Simulation summary

Within HSE06 (partly with r2SCAN force constants) + T-matrix and Boltzmann transport, substitutional Ga (Ga(Si)) in silicon (q = -1, n_def = 1 × 10²⁰ cm⁻³, no scattering by free carriers) (remark: the same calculation in r2SCAN missed its lab check on dopants that give free carriers) is found to have a LTC at 300 K with the defect modelled solely by its mass difference ΔM of 113 W/m·K and a κL (300 K, defect IFC perturbation only) of 152 W/m·K. Within r²SCAN, a Zn atom (bonded to 4 O; 3.21 Å from the defect) at an O vacancy holding one H (charge +1; as H on metal; the missing O was bonded to 2 Ga and 1 Zn; nearest metals Ga at 1.7 Å, Ga at 1.9 Å, Zn at 2.0 Å, In at 3.2 Å and Zn at 3.4 Å) in In-Ga-Zn oxide (amorphous, 1:1:2 metal atomic ratio) (remark: such values missed their lab check; a learned potential made the glass; the sign means little, as η is near 1) is found to have a zinc-67 quadrupolar coupling C_Q of -21.7 MHz and an EFG asymmetry parameter η of 0.95. The reaction Si-N + NH3 → Si-NH2 + H-N of one molecule with one Si-N bond in Hf2Si2O5N2 glass (attack at Si bearing 2 O and 2 N, one 1.7 Å bond chosen as representative, leaving N attached to 3 Si with its other bonds 122° and 123° from it) was studied in PBE0-D3(BJ) on r2SCAN+rVV10 geometries (remark: barely checked against measurements; a learned potential made the glass; probably about 0.2 eV too low, to judge by coupled cluster on molecules; the search is unsure in glasses with a metal; the attacked bond doesn't fully break; a higher saddle may lie on the way), where its saddle-point energy (isolated molecule + pristine glass taken as zero) equals 1.98 eV. Within RPBE//rev-vdW-DF2, the reaction MoCl4* + Al* → MoCl3* + AlCl* on Mo(321) (remark: the barrier may be too low, as DFT didn't follow the whole path; a reactant or product has no intact minimum) is found to have a barrier height from the separately adsorbed reactants of 0.56 eV. A Br atom (bonded to 2 Zn of the surface) of reacted HBr (split into Br (on Zn) and H (on O)) on clean amorphous InGaZnO4 surface (coverage 0.86 × 10¹⁴ cm⁻²) was studied in HSE06 ΔSCF on r2SCAN+rVV10 geometries (remark: not checked against measurements; one small patch, and a learned potential made the glass; other products may be lower), where its Br 3d5/2 binding energy minus that of Br bonded to H in gaseous HBr equals -2.40 eV. Within PBEsol, F at an interstitial site (F(i)) in gallium(III) nitride (in the q = -1 charge state) is found to have a F–Ga interatomic distance (3 closest Ga neighbours) of 1.99 angstrom, a spring constant along the F–Ga axis for each of the 3 nearest Ga atoms of 4.5 eV/Å², a F–N interatomic distance (3 closest N neighbours) of 2.29 angstrom, a spring constant along the F–N axis for each of the 3 nearest N atoms of 6.8 eV/Å², a distance from F to each of its 4th through 6th closest N neighbors of 2.43 angstrom and a F–N stretching force constant for the 4th to 6th nearest N atoms of 4.9 eV/Å². The O self-interstitial (O(i)) in α-quartz silicon dioxide in P3221, no. 154 (lowest-energy configuration for each charge state) was studied in DD-r2SCAN (remark: not checked against measurements), where its E(−/2−) - E_VBM equals 6.29 eV, its d(ET − EV)/dp, -1/-2 level equals 120 meV/GPa and its rate of change with pressure of EC − ET for the (-1/-2) level equals 9 meV/GPa. A C atom (in C13H17HfO; bonded to 3 H and C; one of 2 alike) of the adsorbed product of the step O-H* + Hf(MeCp)2Me(OMe) → O-Hf(MeCp)2(OMe)* + CH4 on hydroxylated monoclinic HfO2(-111), with 2.3 terminal OH and 2.3 bridging OH per nm² (coverage 0.76 per nm²) was studied in r2SCAN on r2SCAN+rVV10 geometries (remark: the product may have lower forms), where its ground-state q_Bader(C) equals 0.09 e, its Bader atomic charge q(C) in the core-hole final state, hole charge counted equals -1.13 e, its screening electrons gained by the adsorbate with the core hole (Bader count, which overstates charge transfer) equals 0.12 and its peak-to-peak variation of the initial-state carbon 1s shift among like atoms equals 0.22 eV. Within BEEF-vdW on rev-vdW-DF2 geometries, an ordered monolayer of the thiol C6HF5S (R-SH → RS* + ½ H2, R = pentafluorophenyl) on pristine (111) facet of Au (remark: this kind of calculation missed its lab check; without the metal adatoms that real thiolates bind; without the herringbone reconstruction) is found to have a grafting density σ with minimum energy per molecule (σ = 2.75, 3.43 or 3.92) of 3.43 molecules/nm². A surface Si atom (bonded to 3 Co and 2 Si, and to N and Sn of the adsorbate; 0.1 Å above the adsorbate-free surface's top heavy atom) beside intact adsorbed Sn(NMe2)4 on bare CoSi2(111), ending in a Si-Co-Si trilayer (coverage 0.91 per nm²) was studied in r2SCAN+rVV10 (remark: partly dissociated, with a bond stretched by over 18%; at best metastable, as a reacted form is lower), where its minimum Si–Co bond length equals 2.25 angstrom, its max. Si-Co bond distance equals 2.33 angstrom, its shortest Si-Si bond distance equals 2.51 angstrom, its maximum Si–Si bond length equals 2.58 angstrom, its substrate–adsorbate bond distance d(Si–N) equals 1.86 angstrom and its substrate–adsorbate bond distance d(Si–Sn) equals 2.88 angstrom. Interstitial C (C(i)) diffusion in trinickel silicide in Pm-3m, no. 221 was studied in RPBE + harmonic transition-state theory on rescaled r2SCAN geometries and vibrations (remark: not checked against measurements), where its log10 diffusivity (m²/s, T = 100 °C) equals -30.9, its log10 diffusivity (m²/s, T = 400 °C) equals -19.3, its log10 diffusivity (m²/s, T = 800 °C) equals -13.8, its apparent activation energy of the diffusion coefficient at 400 °C equals 1.94 eV and its log10 of the diffusion pre-exponential factor D0 (m²/s) at 400 °C equals -4.8. the gas-phase reaction CuCl(py) → CuCl + pyridine (py: pyridine) was studied in a collision-limit estimate on ωB97M-V//PBE0-D3(BJ) (remark: not checked against measurements; unsure, as CCSD(T) disagrees), where its maximum possible log10 k∞ at 200 °C, k∞ in s⁻¹ equals -1.7, its maximum possible log10 k∞ at 300 °C, k∞ in s⁻¹ equals 1.7 and its maximum possible log10 k∞ at 400 °C, k∞ in s⁻¹ equals 4.1. Within HSE06 ΔSCF, the mean line of the regular O atoms inside the amorphous HfO2 in a stack of HfO2 on In-terminated InP(001) (remark: one small model of the interface) is found to have an O 1s BE referenced to the InP VBM (calibrated to a single experimental peak) of 529.05 eV. the aqueous cleavage of the Ge-O bond of Ge(OH)3-OGe(OH)3 (a cluster model of GeO2) by two HF (3 further explicit waters, etchant at 1 mol/L, its parts already together, associative path) was studied in ωB97M-V/SMD//B3LYP-D4 (remark: this method missed its lab check; in ωB97M-V/SMD it lies below a neighboring minimum, so is no barrier from that side), where its TS2 free energy referenced to the free reactants (H-transfer step, T = 25 °C) equals 15.6 kJ/mol. Antisite Ru on the Al sublattice (Ru(Al)) in ruthenium aluminide in Pm-3m, no. 221 was studied in r2SCAN + defect scattering theory (remark: not checked against measurements), where its specific residual resistivity (dilute limit) equals 6.11 μΩ cm per at.%. Within B2GP-PLYP-D3(BJ)//ωB97X-D3(BJ), the gas-phase ion-pair formation e⁻ + NbCl5(AsH3) → NbCl4(AsH3)⁺ + Cl⁻ + e⁻ (remark: not checked against measurements) is found to have a 0 K thermochemical threshold energy of 6.84 eV. the aqueous cleavage of the Si-N bond of Si(NH2)F2-NH2 (a cluster model of silicon nitride) by F⁻ (3 further explicit waters, etchant at 1 mol/L, an alternative to the lowest path found, associative path) was studied in r2SCAN-D4/SMD//B3LYP-D4 (remark: this method missed its lab check; ωB97M-V's Si-N barriers are far below those from measured etch rates), where its maximum Gibbs energy rise from the reactants or any minimum to a later transition state at 25 °C equals 46.5 kJ/mol. An O atom (bonded to 1 In and 2 Ga; 1.65 Å from the defect) at interstitial H (charge -1; as a hydroxyl; nearest metals Ga at 2.4 Å, In at 2.4 Å, In at 2.7 Å, Ga at 2.9 Å and In at 2.9 Å) in In-Ga-Zn oxide (amorphous, 5:1:3 metal atomic ratio) was studied in r²SCAN (remark: not checked against measurements; a learned potential made the glass; the structure isn't a minimum in HSE06; metals trap two of the electrons, and in HSE06 such forms are almost never as stable as charge +1; includes a lasting rearrangement of the glass; without the cell's charged background, about 0.2 eV higher per unit of positive charge; with the core hole its sign may differ), where its initial-state O 1s core-level shift (CLS) from the mean O binding energy in the defect-free film equals 0.84 eV and its defect-induced initial-state shift in the O 1s binding energy of the same atom equals 0.26 eV. the reaction C2* → 2 C* on Ru(0001) precovered with 11.8 F per nm² (supercell area of 1.02 nm²) was studied in optB88-vdW//rev-vdW-DF2 (remark: the same calculation in rev-vdW-DF2 missed its lab check on clean surfaces' barriers; the barrier may be too high, as the path starts above the reactants' lowest state), where its ETS − E(separately adsorbed products) equals 1.85 eV and its ΔΔE_TS (covered − clean, each vs. gas phase) equals 2.94 eV. Within PBEsol on r2SCAN geometries, Mo dissolved in tungsten semicarbide in P-31m, no. 162 (chemical-potential range limited by precipitation of the pure elements or by vacancies forming spontaneously, without other compounds as competing phases) (remark: not checked against measurements) is found to have a W-rich equilibrium activation enthalpy of interstitial diffusion, with its most stable site as the zero of energy of 7.00 eV and a C-rich equilibrium activation enthalpy of interstitial diffusion, with its most stable site as the zero of energy of 7.11 eV. Within r2SCAN+rVV10, tetragonal (P42/nmc) Hf0.5Zr0.5O2 with Gd on 12.5% of the cation sites, Ce on 6.25% of the cation sites and compensating vacancies on 3.12% of the O sites (stress-free, one quasi-random Hf13Zr13Gd4Ce2O62 cell) (remark: this method missed its lab check; the tetragonal cell is distorted, and is tetragonal only on average; nearer to cubic than to tetragonal) is found to have an average low-frequency dielectric constant at constant strain of 27.7, an ε_min^S (static, smallest principal value) of 26.2, an intermediate principal component of the static permittivity tensor (clamped) of 27.3 and a largest principal static dielectric constant at fixed strain of 29.7. Within rev-vdW-DF2//r2SCAN+rVV10, the etch step *Ir + *F → IrF(g) (the Ir is an adatom, and takes F from the terrace) on Ir(111) with 1.0×10¹⁴ F/cm² on its terrace (1.02 nm² supercell) (remark: not checked against measurements; another form of the site takes a further ligand with no barrier; its electronic state is in doubt) is found to have a reaction energy to the adsorbed products, before desorption of -0.16 eV and a ΔE_rxn with the product adsorbed in its lowest-energy form found of -1.42 eV. An O atom (bonded to 3 Ga; 3.23 Å from the defect) at interstitial H (charge -1; as a hydroxyl; nearest metals Zn at 2.4 Å, Zn at 2.5 Å, Zn at 2.8 Å, In at 2.9 Å and Ga at 2.9 Å) in In-Ga-Zn oxide (amorphous, 1:3:2 metal atomic ratio) was studied in r²SCAN (remark: such values missed their lab check; a learned potential made the glass; metals trap two of the electrons, and in HSE06 such forms are almost never as stable as charge +1), where its NQCC C_Q for ¹⁷O equals 5.77 MHz and its EFG asymmetry parameter η equals 0.08. Within r2SCAN+rVV10//rev-vdW-DF2, the reaction WH(Cp)* → WH* + (Cp)* on W(110) (remark: the same calculation in rev-vdW-DF2 missed its lab check) is found to have an energy barrier for the surface reaction from the adsorbed initial state of 0.69 eV.